Calculated properties

| formula | symmetry | theory | result |
|---|---|---|---|
| As2Rb2Zr | Ibam | r2SCAN+rVV10 | lowest zone-center optical phonon frequency 45 1/cm; highest optical phonon frequency for q → 0 including the nonanalytic term 295 1/cm |
| Sb4Sr3Zn3 | I-43d | r2SCAN+rVV10 | lowest zone-center optical phonon frequency 53 1/cm; highest optical phonon frequency for q → 0 including the nonanalytic term 180 1/cm |
| Li3Na5Nb8O24 | R3 | r²SCAN | lowest zone-center optical phonon frequency 58 1/cm; highest optical phonon frequency for q → 0 including the nonanalytic term 913 1/cm; average frequency of the IR-active modes 172 1/cm |
| Sn3TeI2Br2 | P-3m1 | r2SCAN+rVV10 | lowest zone-center optical phonon frequency 12 1/cm; highest optical phonon frequency for q → 0 including the nonanalytic term 156 1/cm; average frequency of the IR-active modes 15 1/cm |
| Ca2F6Hg | P-3m1 | r2SCAN+rVV10 | lowest zone-center optical phonon frequency 76 1/cm; highest optical phonon frequency for q → 0 including the nonanalytic term 463 1/cm |
| Ca2Cl7Li3 | P-1 | r2SCAN+rVV10 | lowest zone-center optical phonon frequency -89 1/cm; highest optical phonon frequency for q → 0 including the nonanalytic term 381 1/cm |
| O4Rb3Ta | P2_13 | r2SCAN+rVV10 | lowest zone-center optical phonon frequency -52 1/cm; highest optical phonon frequency for q → 0 including the nonanalytic term 858 1/cm |
| AcBa2ClN2 | Cm | r2SCAN+rVV10 | lowest zone-center optical phonon frequency 30 1/cm; highest optical phonon frequency for q → 0 including the nonanalytic term 449 1/cm; average frequency of the IR-active modes 37 1/cm |